When the aqueous cleavage of the Si-Si bond of SiH-Si at a corner of a ten-atom cage cut from silicon and capped with H, as on a (111) face (a cluster model of silicon) by water (helped by H3PO4) (3 further explicit waters, etchant at 1 mol/L, associative path) is calculated with LC-ωPBE-D3(BJ)/SMD//B3LYP-D4 (remark: this method missed its lab check), the Gibbs energy of the reactant complex relative to the separated reactants (25 °C) is 24.3 kJ/mol, the Gibbs energy of the first transition state relative to the separated reactants (Si-O forms and H transfer, 25 °C) is 173.2 kJ/mol, the Gibbs energy of the first intermediate relative to the separated reactants (adduct, 25 °C) is 155.3 kJ/mol, the Gibbs energy of the second intermediate relative to the separated reactants (with the bond broken and a new group on the center, 25 °C) is 151.5 kJ/mol and the Gibbs energy of the product complex relative to the separated reactants (25 °C) is -0.1 kJ/mol. We ran PBE0-D3(BJ)/SMD//B3LYP-D4 on Hf–O rupture in Hf(OH)3–OZr(OH)3 by O–O-retaining H2O2 in aqueous medium (cluster model, doped or mixed HfO2) (3 additional explicit waters, etchant concentration 1 mol/L, via initial coordination of the entering group to the metal) (remark: this method missed its lab check; includes the metal's uptake of water; the metal may hold too few waters; forms with a further bridge, which can be much lower, were left out) and found that its Gibbs energy of the reactant complex relative to the separated reactants (25 °C) is -55.9 kJ/mol, its Gibbs energy of the first transition state relative to the separated reactants (Hf-O forms, 25 °C) is -35.9 kJ/mol, its Gibbs energy of the first intermediate relative to the separated reactants (with the bond whole and a new group other than water on the metal, 25 °C) is -62.9 kJ/mol, its Gibbs energy of the second intermediate relative to the separated reactants (with the bond whole and a new group other than water on the metal, 25 °C) is -81.4 kJ/mol and its Gibbs energy of the third intermediate relative to the separated reactants (with the bond whole and a new group other than water on the metal, 25 °C) is -80.4 kJ/mol. When the aqueous cleavage of the Si-O bond of Si(CH3)2-O in the ring Si(CH3)2O(SiH2O)2 (a cluster model of a low-k organosilicate) by HF with H3O⁺ (with 3 extra waters treated explicitly, 1 mol L⁻¹ preassembled etchant, direct pathway involving no adduct) is calculated with ωB97M-V/SMD//B3LYP-D4 (remark: this method missed its lab check), the Gibbs energy of the reactant complex relative to the separated reactants (25 °C) is 30.8 kJ/mol, the Gibbs energy of the transition state relative to the separated reactants (Si-F forms, Si-O breaks and 3 H transfers, 25 °C) is 83.9 kJ/mol and the Gibbs energy of the product complex relative to the separated reactants (25 °C) is 0.4 kJ/mol. When Br2-mediated oxidation of the Si-Si bond of SiH3-SiH3 (cluster model for Si) in water (etchant conc. 1 M, single-step oxidation, 3 added explicit H₂O) is calculated with ωB97M-V/SMD//B3LYP-D4 (remark: this method missed its lab check), the Gibbs energy of the reactant complex relative to the separated reactants (25 °C) is 33.3 kJ/mol, the Gibbs energy of the transition state relative to the separated reactants (Si-O forms, Si-Br forms, Si-Si breaks and Br-Br breaks, 25 °C) is 90.9 kJ/mol and the Gibbs energy of the product complex relative to the separated reactants (25 °C) is -285.2 kJ/mol. We ran ωB97M-V/C-PCM//B3LYP-D4 on the reaction of the OH⁻ anion with Hf(OH)3–OHf(OH)3 (model compound for HfO2) that cleaves the Hf–O linkage in water (6 additional explicit water molecules, 1 M etchant, hydrolysis) (remark: this method missed its lab check; includes the metal's uptake of water; the metal may hold too few waters; forms with a further bridge, which can be much lower, were left out) and found that its Gibbs energy of the reactant complex relative to the separated reactants (25 °C) is -209.2 kJ/mol, its Gibbs energy of the transition state relative to the separated reactants (Hf-O breaks, 25 °C) is -167.3 kJ/mol and its Gibbs energy of the product complex relative to the separated reactants (25 °C) is -190.6 kJ/mol. We ran PBE0-D3(BJ)/SMD//B3LYP-D4 on Si-O cleavage by aqueous HF/H3PO4 in a Si(OSiH3)(OH)2-OH cluster representing SiO2 (explicit solvation by 3 extra waters, 1 molar etchant in preassociated form, associative channel) (remark: this method missed its lab check) and found that its Gibbs energy of the reactant complex relative to the separated reactants (25 °C) is 14.9 kJ/mol, its Gibbs energy of the first transition state relative to the separated reactants (Si-F forms and H transfer, 25 °C) is 54.5 kJ/mol, its Gibbs energy of the first intermediate relative to the separated reactants (adduct, 25 °C) is 32.0 kJ/mol, its Gibbs energy of the second transition state relative to the separated reactants (H transfer, 25 °C) is 34.2 kJ/mol, its Gibbs energy of the second intermediate relative to the separated reactants (adduct, 25 °C) is 34.7 kJ/mol and its Gibbs energy of the third transition state relative to the separated reactants (Si-O breaks, 25 °C) is 46.0 kJ/mol. When the wet-etch step in which aqueous F⁻ together with NH4⁺ breaks the Si-Ge bond of SiH(GeH3)(OH)-GeH3 (cluster model for SiGe) (explicit solvation by 3 extra waters, 1 molar etchant in preassociated form, associative channel) is calculated with LC-ωPBE-D3(BJ)/SMD//B3LYP-D4 (remark: this method missed its lab check), the Gibbs energy of the reactant complex relative to the separated reactants (25 °C) is 18.2 kJ/mol, the Gibbs energy of the first intermediate relative to the separated reactants (adduct, 25 °C) is 35.2 kJ/mol, the Gibbs energy of the second transition state relative to the separated reactants (Si-Ge breaks, 25 °C) is 67.1 kJ/mol, the Gibbs energy of the second intermediate relative to the separated reactants (with the bond broken and a new group on the center, 25 °C) is 54.0 kJ/mol, the Gibbs energy of the third transition state relative to the separated reactants (H transfer, 25 °C) is 49.0 kJ/mol and the Gibbs energy of the product complex relative to the separated reactants (25 °C) is -49.2 kJ/mol. When the cleavage of the Si–C bond in Si(OH)F2-CH2SiH3 (model cluster for SiC or SiCO) by aqueous NH2O⁻ (associative pathway, 3 additional explicit waters, etchant concentration 1 mol/L) is calculated with LC-ωPBE-D3(BJ)/SMD//B3LYP-D4 (remark: this method missed its lab check), the Gibbs energy of the reactant complex relative to the separated reactants (25 °C) is -36.0 kJ/mol, the Gibbs energy of the first transition state relative to the separated reactants (2 Si-O bonds form and H transfer, 25 °C) is 66.3 kJ/mol, the Gibbs energy of the intermediate relative to the separated reactants (adduct, 25 °C) is 11.0 kJ/mol, the Gibbs energy of the second transition state relative to the separated reactants (Si-C breaks and H transfer, 25 °C) is 78.1 kJ/mol and the Gibbs energy of the product complex relative to the separated reactants (25 °C) is -115.7 kJ/mol. We ran ωB97M-V/C-PCM//B3LYP-D4 on the aqueous cleavage of the Si-F bond of Si(OH)3-F by acid hydrolysis with H3O⁺ (no further explicit waters, etchant at 1 mol/L, associative path) (remark: this method missed its lab check; with so few waters the separated reactants lie too high, so the etchant seems too reactive) and found that its Gibbs energy of the reactant complex relative to the separated reactants (25 °C) is -3.9 kJ/mol, its Gibbs energy of the first transition state relative to the separated reactants (Si-O forms and H transfer, 25 °C) is 38.5 kJ/mol, its Gibbs energy of the intermediate relative to the separated reactants (adduct, 25 °C) is 13.9 kJ/mol, its Gibbs energy of the second transition state relative to the separated reactants (Si-F breaks and H transfer, 25 °C) is 125.0 kJ/mol and its Gibbs energy of the product complex relative to the separated reactants (25 °C) is 68.9 kJ/mol. We ran ωB97M-V/SMD//B3LYP-D4 on the aqueous cleavage of the Sn-O bond of Sn(CH3)2(OH)-OSn(OH)2CH3 (a cluster model of a tin-oxo resist) by acid hydrolysis with H3O⁺ (3 further explicit waters, etchant at 1 mol/L, hydrolysis) (remark: this method missed its lab check; includes the metal's uptake of water; the metal may hold too few waters; forms with a further bridge, which can be much lower, were left out) and found that its Gibbs energy of the reactant complex relative to the separated reactants (25 °C) is -31.2 kJ/mol and its Gibbs energy of the product complex relative to the separated reactants (25 °C) is -24.7 kJ/mol. We ran ωB97M-V/C-PCM//B3LYP-D4 on the oxidation of the Si–Ge bond in the SiGe cluster model SiH2(GeH3)-GeH3 by HO2⁻ in water (6 extra explicit H2O, [etchant] = 1 M, multistep oxidation pathway) (remark: this method missed its lab check) and found that its Gibbs energy of the reactant complex relative to the separated reactants (25 °C) is 33.7 kJ/mol, its Gibbs energy of the first transition state relative to the separated reactants (Si-O forms, 25 °C) is 30.4 kJ/mol, its Gibbs energy of the intermediate relative to the separated reactants (adduct, 25 °C) is 11.1 kJ/mol, its Gibbs energy of the second transition state relative to the separated reactants (Ge-O forms, Si-Ge breaks, O-O breaks and H transfer, 25 °C) is 50.3 kJ/mol and its Gibbs energy of the product complex relative to the separated reactants (25 °C) is -418.4 kJ/mol. We ran LC-ωPBE-D3(BJ)/SMD//B3LYP-D4 on the aqueous cleavage of the Al-O bond of AlF2(H2O)-OAl(OH)2(H2O) (a cluster model of Al2O3) by acid hydrolysis with H3O⁺ (3 further explicit waters, etchant at 1 mol/L, hydrolysis) (remark: this method missed its lab check; includes the metal's uptake of water; the metal may hold too few waters; forms with a further bridge, which can be much lower, were left out) and found that its Gibbs energy of the reactant complex relative to the separated reactants (25 °C) is -41.8 kJ/mol, its Gibbs energy of the transition state relative to the separated reactants (Al-O breaks, 25 °C) is -3.9 kJ/mol and its Gibbs energy of the product complex relative to the separated reactants (25 °C) is -26.0 kJ/mol. We ran ωB97M-V/C-PCM//B3LYP-D4 on the aqueous cleavage of the Si-N bond of Si(CH3)2(NH2)-NHSiH3 (a cluster model of SiCN) by HF2⁻ with NH4⁺ (3 further explicit waters, etchant at 1 mol/L, its parts already together, associative path) (remark: this method missed its lab check) and found that its Gibbs energy of the reactant complex relative to the separated reactants (25 °C) is 23.6 kJ/mol, its Gibbs energy of the first transition state relative to the separated reactants (Si-F forms, 25 °C) is 41.4 kJ/mol, its Gibbs energy of the first intermediate relative to the separated reactants (adduct, 25 °C) is -7.9 kJ/mol, its Gibbs energy of the second intermediate relative to the separated reactants (adduct, 25 °C) is 29.9 kJ/mol, its Gibbs energy of the third transition state relative to the separated reactants (Si-N breaks, 25 °C) is 27.8 kJ/mol and its Gibbs energy of the product complex relative to the separated reactants (25 °C) is -10.6 kJ/mol. We ran PBE0-D3(BJ)/SMD//B3LYP-D4 on the aqueous cleavage of the Ge-O bond of GeF3-OSi(OH)3 (a cluster model of a silicate of Ge) by HCl (3 further explicit waters, etchant at 1 mol/L, its parts already together, associative path) (remark: this method missed its lab check) and found that its Gibbs energy of the reactant complex relative to the separated reactants (25 °C) is 10.2 kJ/mol, its Gibbs energy of the first intermediate relative to the separated reactants (adduct, 25 °C) is -32.1 kJ/mol, its Gibbs energy of the second transition state relative to the separated reactants (Ge-O forms, 25 °C) is -9.1 kJ/mol, its Gibbs energy of the second intermediate relative to the separated reactants (adduct, 25 °C) is -24.1 kJ/mol, its Gibbs energy of the third intermediate relative to the separated reactants (adduct, 25 °C) is -29.6 kJ/mol and its Gibbs energy of the fourth intermediate relative to the separated reactants (adduct, 25 °C) is -12.0 kJ/mol. We ran LC-ωPBE-D3(BJ)/SMD//B3LYP-D4 on the aqueous oxidation of the Si-C bond of Si(OSiH3)(OH)2-CH3 (a cluster model of a low-k organosilicate) by HO2⁻ (3 further explicit waters, etchant at 1 mol/L, multistep oxidation) (remark: this method missed its lab check) and found that its Gibbs energy of the reactant complex relative to the separated reactants (25 °C) is -10.4 kJ/mol, its Gibbs energy of the first transition state relative to the separated reactants (Si-O forms, 25 °C) is 42.2 kJ/mol, its Gibbs energy of the intermediate relative to the separated reactants (adduct, 25 °C) is 16.1 kJ/mol, its Gibbs energy of the second transition state relative to the separated reactants (C-O forms, Si-C breaks, O-O breaks and H transfer, 25 °C) is 148.5 kJ/mol and its Gibbs energy of the product complex relative to the separated reactants (25 °C) is -330.1 kJ/mol. We ran PBE0-D3(BJ)/SMD//B3LYP-D4 on the aqueous SiF3-OSi(OH)3 + HF reaction (Si–O cleavage, SiO2 cluster model) (associative pathway, 4 additional explicit waters, etchant concentration 1 mol/L) (remark: this method missed its lab check) and found that its Gibbs energy of the reactant complex relative to the separated reactants (25 °C) is 12.0 kJ/mol, its Gibbs energy of the first transition state relative to the separated reactants (Si-F forms and H transfer, 25 °C) is 23.4 kJ/mol, its Gibbs energy of the first intermediate relative to the separated reactants (adduct, 25 °C) is -10.3 kJ/mol, its Gibbs energy of the second transition state relative to the separated reactants (Si-O forms, 25 °C) is 19.4 kJ/mol, its Gibbs energy of the second intermediate relative to the separated reactants (adduct, 25 °C) is 10.1 kJ/mol and its Gibbs energy of the third intermediate relative to the separated reactants (adduct, 25 °C) is 1.4 kJ/mol. When the aqueous cleavage of the Ga-O bond of GaF2(H2O)-OGa(OH)2(H2O) (a cluster model of Ga2O3) by HF2⁻ (3 further explicit waters, etchant at 1 mol/L, a path on which the metal first binds the new group) is calculated with ωB97M-V/SMD//B3LYP-D4 (remark: this method missed its lab check; includes the metal's uptake of water; the metal may hold too few waters; forms with a further bridge, which can be much lower, were left out), the Gibbs energy of the reactant complex relative to the separated reactants (25 °C) is -29.8 kJ/mol and the Gibbs energy of the first intermediate relative to the separated reactants (with the bond whole and a new group other than water on the metal, 25 °C) is -50.3 kJ/mol. We ran ωB97M-V/C-PCM//B3LYP-D4 on the aqueous cleavage of the Si-N bond of Si(OSi(OH)3)(OH)2-NHSiH3 (a cluster model of nitride with silica on it) by two HF (explicit solvation by 3 extra waters, 1 molar etchant in preassociated form, associative channel) (remark: this method missed its lab check) and found that its Gibbs energy of the reactant complex relative to the separated reactants (25 °C) is 29.2 kJ/mol, its Gibbs energy of the first transition state relative to the separated reactants (Si-F forms and H transfer, 25 °C) is 27.9 kJ/mol, its Gibbs energy of the intermediate relative to the separated reactants (adduct, 25 °C) is -11.2 kJ/mol, its Gibbs energy of the second transition state relative to the separated reactants (Si-N breaks, 25 °C) is -2.9 kJ/mol and its Gibbs energy of the product complex relative to the separated reactants (25 °C) is -52.2 kJ/mol. When F⁻ attack on a SiF3-OSi(OH)3 cluster representing SiO2 with Si–O bond rupture in aqueous medium (associative pathway, 4 additional explicit waters, etchant concentration 1 mol/L) is calculated with LC-ωPBE-D3(BJ)/SMD//B3LYP-D4 (remark: this method missed its lab check), the Gibbs energy of the reactant complex relative to the separated reactants (25 °C) is 4.2 kJ/mol, the Gibbs energy of the first transition state relative to the separated reactants (Si-F forms, 25 °C) is 9.8 kJ/mol, the Gibbs energy of the first intermediate relative to the separated reactants (adduct, 25 °C) is -37.8 kJ/mol, the Gibbs energy of the second transition state relative to the separated reactants (Si-O forms, 25 °C) is -19.9 kJ/mol, the Gibbs energy of the second intermediate relative to the separated reactants (adduct, 25 °C) is -35.2 kJ/mol and the Gibbs energy of the third intermediate relative to the separated reactants (adduct, 25 °C) is -0.7 kJ/mol. We ran PBE0-D3(BJ)/SMD//B3LYP-D4 on the Si-O bond-breaking step in wet etching of low-k SiCOH (modeled by the Si(CH3)(OH)2-OSi(OH)3 cluster) by aqueous H2F3⁻ (associative pathway, 3 additional explicit waters, etchant concentration 1 mol/L) (remark: this method missed its lab check) and found that its Gibbs energy of the reactant complex relative to the separated reactants (25 °C) is -5.2 kJ/mol, its Gibbs energy of the first transition state relative to the separated reactants (Si-F forms and 2 H transfers, 25 °C) is 61.3 kJ/mol, its Gibbs energy of the first intermediate relative to the separated reactants (adduct, 25 °C) is 49.9 kJ/mol, its Gibbs energy of the second intermediate relative to the separated reactants (adduct, 25 °C) is 46.1 kJ/mol, its Gibbs energy of the third transition state relative to the separated reactants (Si-O breaks, 25 °C) is 51.0 kJ/mol and its Gibbs energy of the product complex relative to the separated reactants (25 °C) is -9.3 kJ/mol. When the aqueous In(OH)2(H2O)-OIn(OH)2(H2O) + H2SO4 reaction (In–O cleavage, In2O3 cluster model) (explicit solvation by 3 extra waters, 1 molar etchant in preassociated form, bond from metal to entering group formed first) is calculated with ωB97M-V/C-PCM//B3LYP-D4 (remark: this method missed its lab check; includes the metal's uptake of water; the metal may hold too few waters; forms with a further bridge, which can be much lower, were left out), the Gibbs energy of the reactant complex relative to the separated reactants (25 °C) is -155.2 kJ/mol, the Gibbs energy of the first transition state relative to the separated reactants (In-O forms, 25 °C) is -147.8 kJ/mol, the Gibbs energy of the intermediate relative to the separated reactants (with the bond whole and a new group other than water on the metal, 25 °C) is -187.1 kJ/mol, the Gibbs energy of the second transition state relative to the separated reactants (In-O breaks, 25 °C) is -136.1 kJ/mol and the Gibbs energy of the product complex relative to the separated reactants (25 °C) is -151.9 kJ/mol. When aqueous hydrolysis of the Si–P bond in the Si(OH)3–PH2 cluster model of P-doped Si (in neat water with 3 additional explicit waters, associative route) is calculated with LC-ωPBE-D3(BJ)/SMD//B3LYP-D4 (remark: this method missed its lab check), the Gibbs energy of the reactant complex relative to the separated reactants (25 °C) is 12.9 kJ/mol, the Gibbs energy of the first transition state relative to the separated reactants (Si-O forms, 25 °C) is 59.9 kJ/mol, the Gibbs energy of the first intermediate relative to the separated reactants (adduct, 25 °C) is 51.8 kJ/mol, the Gibbs energy of the second transition state relative to the separated reactants (Si-P breaks and H transfer, 25 °C) is 95.8 kJ/mol, the Gibbs energy of the second intermediate relative to the separated reactants (with the bond broken and a new group on the center, 25 °C) is 64.0 kJ/mol and the Gibbs energy of the third transition state relative to the separated reactants (H transfer, 25 °C) is 74.8 kJ/mol. When Sc–O bond cleavage in the scandium silicate cluster model Sc(OH)2(H2O)–OSi(OH)3 by aqueous H2O2 with the reagent's O–O bond left intact (3 additional explicit waters, etchant concentration 1 mol/L, via initial coordination of the entering group to the metal) is calculated with r2SCAN-D4/SMD//B3LYP-D4 (remark: this method missed its lab check; includes the metal's uptake of water; the metal may hold too few waters; forms with a further bridge, which can be much lower, were left out), the Gibbs energy of the reactant complex relative to the separated reactants (25 °C) is -59.3 kJ/mol, the Gibbs energy of the first transition state relative to the separated reactants (Sc-O forms, 25 °C) is -25.3 kJ/mol, the Gibbs energy of the first intermediate relative to the separated reactants (with the bond whole and a new group other than water on the metal, 25 °C) is -46.4 kJ/mol, the Gibbs energy of the second transition state relative to the separated reactants (2 H transfers, 25 °C) is -40.3 kJ/mol, the Gibbs energy of the second intermediate relative to the separated reactants (with the bond whole and a new group other than water on the metal, 25 °C) is -66.5 kJ/mol and the Gibbs energy of the third transition state relative to the separated reactants (2 H transfers, 25 °C) is -44.3 kJ/mol. When the aqueous cleavage of the Si-Si bond of SiH3-SiH3 (a cluster model of silicon) by F⁻ (associative pathway, 2 additional explicit waters, etchant concentration 1 mol/L) is calculated with r2SCAN-D4/SMD//B3LYP-D4 (remark: this method missed its lab check), the Gibbs energy of the reactant complex relative to the separated reactants (25 °C) is 27.7 kJ/mol, the Gibbs energy of the first transition state relative to the separated reactants (Si-F forms, 25 °C) is 42.8 kJ/mol, the Gibbs energy of the first intermediate relative to the separated reactants (adduct, 25 °C) is 37.9 kJ/mol, the Gibbs energy of the second intermediate relative to the separated reactants (with the bond broken and a new group on the center, 25 °C) is 78.4 kJ/mol, the Gibbs energy of the third intermediate relative to the separated reactants (with the bond broken and a new group on the center, 25 °C) is 72.6 kJ/mol and the Gibbs energy of the fourth transition state relative to the separated reactants (H transfer, 25 °C) is 63.4 kJ/mol. We ran LC-ωPBE-D3(BJ)/SMD//B3LYP-D4 on the aqueous cleavage of the Si-O bond of Si(CH2NH2)(OH)2-OSiH3 (a cluster model of a low-k film or a silane's monolayer) by acid hydrolysis with H3O⁺ (3 further explicit waters, etchant at 1 mol/L, associative path) (remark: this method missed its lab check) and found that its Gibbs energy of the reactant complex relative to the separated reactants (25 °C) is -39.4 kJ/mol, its Gibbs energy of the intermediate relative to the separated reactants (adduct, 25 °C) is 26.3 kJ/mol and its Gibbs energy of the product complex relative to the separated reactants (25 °C) is -25.9 kJ/mol. We ran LC-ωPBE-D3(BJ)/SMD//B3LYP-D4 on HF attack on the germanium model cluster GeH2(GeH3)-GeH3 with Ge–Ge bond rupture in aqueous solution (adduct-free direct pathway, 1 M etchant, 4 added explicit waters) (remark: this method missed its lab check) and found that its Gibbs energy of the reactant complex relative to the separated reactants (25 °C) is 25.8 kJ/mol and its Gibbs energy of the product complex relative to the separated reactants (25 °C) is 39.6 kJ/mol. When the aqueous cleavage of the In-O bond of In(OH)2(H2O)-OZn(OH)(H2O)2 (a cluster model of an oxide of In, Ga, Zn or Sn, such as IGZO or ITO) by H3PO4 (3 further explicit waters, etchant at 1 mol/L, a path on which the metal first binds the new group) is calculated with ωB97M-V/C-PCM//B3LYP-D4 (remark: this method missed its lab check; includes the metal's uptake of water; the metal may hold too few waters; forms with a further bridge, which can be much lower, were left out), the Gibbs energy of the reactant complex relative to the separated reactants (25 °C) is -73.3 kJ/mol, the Gibbs energy of the first transition state relative to the separated reactants (In-O forms, 25 °C) is -67.4 kJ/mol, the Gibbs energy of the intermediate relative to the separated reactants (with the bond whole and a new group other than water on the metal, 25 °C) is -94.6 kJ/mol, the Gibbs energy of the second transition state relative to the separated reactants (In-O breaks and H transfer, 25 °C) is -61.4 kJ/mol and the Gibbs energy of the product complex relative to the separated reactants (25 °C) is -84.8 kJ/mol. We ran ωB97M-V/SMD//B3LYP-D4 on the aqueous cleavage of the Si-N bond of Si(NH2)2(OH)-N(SiH3)2 (a cluster model of silicon nitride) by HF with H3PO4 (3 further explicit waters, etchant at 1 mol/L, its parts already together, associative path) (remark: this method missed its lab check) and found that its Gibbs energy of the reactant complex relative to the separated reactants (25 °C) is 4.1 kJ/mol, its Gibbs energy of the first intermediate relative to the separated reactants (adduct, 25 °C) is -23.6 kJ/mol, its Gibbs energy of the second transition state relative to the separated reactants (2 H transfers, 25 °C) is 0.3 kJ/mol, its Gibbs energy of the second intermediate relative to the separated reactants (adduct, 25 °C) is -60.0 kJ/mol, its Gibbs energy of the third transition state relative to the separated reactants (Si-F forms and 2 H transfers, 25 °C) is -17.2 kJ/mol and its Gibbs energy of the third intermediate relative to the separated reactants (adduct, 25 °C) is -95.9 kJ/mol. When the aqueous cleavage of the Ge-Ge bond of GeH-Ge at a corner of a ten-atom cage cut from germanium and capped with H, as on a (111) face (a cluster model of germanium) by HF (with 3 extra water molecules treated explicitly, 1 mol L⁻¹ etchant, via a dissociative pathway) is calculated with ωB97M-V/SMD//B3LYP-D4 (remark: this method missed its lab check), the Gibbs energy of the reactant complex relative to the separated reactants (25 °C) is 25.0 kJ/mol, the Gibbs energy of the first transition state relative to the separated reactants (Ge-Ge breaks and H transfer, 25 °C) is 177.1 kJ/mol, the Gibbs energy of the intermediate relative to the separated reactants (with the bond broken and nothing in its place, 25 °C) is 150.5 kJ/mol, the Gibbs energy of the second transition state relative to the separated reactants (Ge-F forms, 25 °C) is 164.9 kJ/mol and the Gibbs energy of the product complex relative to the separated reactants (25 °C) is 42.5 kJ/mol. We ran LC-ωPBE-D3(BJ)/SMD//B3LYP-D4 on the breaking in water of the titanium–oxygen bond of Ti(OH)3-OTi(OH)3, a cluster mimicking TiO2, by NH2OH binding through its own oxygen (3 additional explicit waters, etchant concentration 1 mol/L, via initial coordination of the entering group to the metal) (remark: this method missed its lab check; includes the metal's uptake of water; the metal may hold too few waters; forms with a further bridge, which can be much lower, were left out) and found that its Gibbs energy of the reactant complex relative to the separated reactants (25 °C) is 2.8 kJ/mol, its Gibbs energy of the first transition state relative to the separated reactants (Ti-O forms and H transfer, 25 °C) is 10.3 kJ/mol, its Gibbs energy of the intermediate relative to the separated reactants (with the bond whole and a new group other than water on the metal, 25 °C) is -6.6 kJ/mol, its Gibbs energy of the second transition state relative to the separated reactants (Ti-O breaks, 25 °C) is 25.6 kJ/mol and its Gibbs energy of the product complex relative to the separated reactants (25 °C) is 12.8 kJ/mol. When the aqueous ZrF3-OZr(OH)3 + H3PO4 reaction (Zr–O cleavage, ZrO2 cluster model) (3 additional explicit waters, etchant concentration 1 mol/L, via initial coordination of the entering group to the metal) is calculated with PBE0-D3(BJ)/SMD//B3LYP-D4 (remark: this method missed its lab check; includes the metal's uptake of water; the metal may hold too few waters; forms with a further bridge, which can be much lower, were left out), the Gibbs energy of the reactant complex relative to the separated reactants (25 °C) is -88.2 kJ/mol, the Gibbs energy of the first transition state relative to the separated reactants (Zr-O forms, 25 °C) is -71.9 kJ/mol and the Gibbs energy of the second transition state relative to the separated reactants (H transfer, 25 °C) is -91.0 kJ/mol. When Si-N bond breaking by aqueous NH4⁺/HF2⁻ etchant in the Si nitride model cluster Si(NH2)2(OH)-NH2 (explicit solvation by 3 extra waters, 1 molar etchant in preassociated form, associative channel) is calculated with ωB97M-V/SMD//B3LYP-D4 (remark: this method missed its lab check), the Gibbs energy of the reactant complex relative to the separated reactants (25 °C) is -4.0 kJ/mol, the Gibbs energy of the first transition state relative to the separated reactants (Si-F forms, 25 °C) is 17.1 kJ/mol, the Gibbs energy of the intermediate relative to the separated reactants (adduct, 25 °C) is -36.3 kJ/mol, the Gibbs energy of the second transition state relative to the separated reactants (Si-N breaks, 25 °C) is -18.2 kJ/mol and the Gibbs energy of the product complex relative to the separated reactants (25 °C) is -105.9 kJ/mol.